{"formula": "IrCo2Ni", "sg": "P3m1, trigonal", "case": "uniaxial [1-100] strain of -0.5%", "xc": "PBE", "calculated bandgap [eV]": 0.00}
{"formula": "cubic antiperovskite Na3OI", "case": "ε_biax = +2.4% in the (001) plane", "xc": "LDA", "E_strained − E_unstrained [meV per atom]": 5.196, "⟨σ∥⟩ (tension positive) [GPa]": 1.708}